First-principles data

We ran r²SCAN ΔSCF on r²SCAN+rVV10 geometries on an O atom (in C8H24N4O3Ta; bonded to 2 O) of the adsorbed product of the step O-Ta(NMe2)4* + O3 → O-Ta(NMe2)3(NMeCH2-OOOH)* (earlier: Ta(NMe2)5 binds at O-H and loses NMe2 as HNMe2) on α-cristobalite SiO2(101) surface with 4.9 single silanol groups per nm² (surface concentration Γ = 0.61 nm⁻²) (remark: its lab check passed, but had no case like this; the product may have lower forms) and found that its O 1s core-level shift excluding final-state screening, relative to the same line of the substrate is 3.13 eV.